rhombohedral InZr₂C in R3̄m | MACE-MPA-0 (machine-learned potential) | formation enthalpy: -0.73 eV/atom
tetragonal Ru₂TbB₂ in I4/mmm | PBEsol | formation enthalpy: -0.46 eV/atom